Simulation summary

| formula | symmetry | system | theory | remark | result |
|---|---|---|---|---|---|
| HfGeO<sub>4</sub> | No. 88 | N-on-O substitution, on 1 of 16 sublattice sites | r2SCAN | - | net spin magnetisation per cell 1 Bohr magnetons; maximum atom-resolved spin moment 0.578 Bohr magnetons |
| LaY<sub>2</sub>N<sub>3</sub> | No. 164 | C-on-N substitution (next to 3 La and 3 Y), on 1 of 12 sublattice sites | PBE | - | net spin magnetisation per cell 0.964 Bohr magnetons; maximum atom-resolved spin moment 0.262 Bohr magnetons |
| wurtzite AlN | P63mc | Ge substituting for Al, 1 in 18 | LDA | doubtful: the moment doesn't fit the electron count, so bands are partly filled on this k-mesh | net spin magnetisation per cell 0.853 Bohr magnetons; maximum atom-resolved spin moment 0.172 Bohr magnetons |
| zinc-blende AlP | - | Cd-on-Al substitution, on 1 of 27 sublattice sites | PBE0 | doubtful | net spin magnetisation per cell 1 Bohr magnetons |
| ordered WS<sub>0.75</sub>Se<sub>1.25</sub> | No. 156 | Ta-on-W substitution (site 4 of 4), on 1 of 12 sublattice sites | optB88-vdW | doubtful | net spin magnetisation per cell 0.223 Bohr magnetons; maximum atom-resolved spin moment 0.050 Bohr magnetons |
| ordered In<sub>0.5</sub>Ga<sub>0.5</sub>Te | No. 187 | neutral Ga-on-Te antisite defect (next to 3 In), 32-atom supercell | PBE+D3(BJ) | doubtful | net spin magnetisation per cell 0.315 Bohr magnetons; maximum atom-resolved spin moment 0.021 Bohr magnetons |
| Cs<sub>2</sub>SnSe<sub>3</sub> | No. 12 | Sr-on-Cs substitution (7-fold site), dopant: Sr, 25% | r2SCAN | - | net spin magnetisation per cell 1 Bohr magnetons; maximum atom-resolved spin moment 0.220 Bohr magnetons |
| cubic K<sub>3</sub>Sb | - | neutral K vacancy (next to 8 K), 32-atom supercell | PBEsol | - | net spin magnetisation per cell 0.995 Bohr magnetons; maximum atom-resolved spin moment 0.043 Bohr magnetons |
| LiSr<sub>3</sub>SbO<sub>6</sub> | No. 167 | Mn-on-Li substitution, on 1 of 4 sublattice sites | PBE+U | doubtful: the moment doesn't fit the electron count, so bands are partly filled on this k-mesh | net spin magnetisation per cell 4.89 Bohr magnetons; maximum atom-resolved spin moment 4.613 Bohr magnetons |
| ordered In<sub>0.75</sub>Ga<sub>0.25</sub>Sb | No. 215 | Hf-on-Ga substitution, on 1 of 4 sublattice sites | PW91 | doubtful | net spin magnetisation per cell 0.926 Bohr magnetons |
| Zr<sub>6</sub>Co<sub>7</sub>Al<sub>16</sub> | No. 225 | neutral Zr-on-Co antisite defect (site 1 of 2), 29-atom supercell | LDA | doubtful | net spin magnetisation per cell 0.000 Bohr magnetons |
| A-type Y<sub>2</sub>O<sub>3</sub> | - | N-on-O substitution (6-fold site), dopant: N, 11.1% | PBE | - | net spin magnetisation per cell 1 Bohr magnetons; maximum atom-resolved spin moment 0.505 Bohr magnetons |
| Si<sub>2</sub>N<sub>2</sub>O | No. 36 | neutral interstitial Cu, 30-atom supercell | PBE+D3 | - | net spin magnetisation per cell 1 Bohr magnetons; maximum atom-resolved spin moment 0.191 Bohr magnetons |
| ordered Mg<sub>0.75</sub>Zn<sub>0.25</sub>O | No. 166 | neutral Zn vacancy, 32-atom supercell | AM05 | - | net spin magnetisation per cell 1.999 Bohr magnetons; maximum atom-resolved spin moment 0.232 Bohr magnetons |
| TiVO<sub>4</sub> | No. 65 | neutral vanadium-on-Ti antisite defect, 24-atom supercell | HSE06 | - | net spin magnetisation per cell 5 Bohr magnetons; maximum atom-resolved spin moment 0.817 Bohr magnetons |
| vacancy-ordered double perovskite Rb<sub>2</sub>PtBr<sub>6</sub> | - | neutral interstitial Br, 36-atom supercell | rSCAN | doubtful: the moment doesn't fit the electron count, so bands are partly filled on this k-mesh | net spin magnetisation per cell 0.859 Bohr magnetons; maximum atom-resolved spin moment 0.210 Bohr magnetons |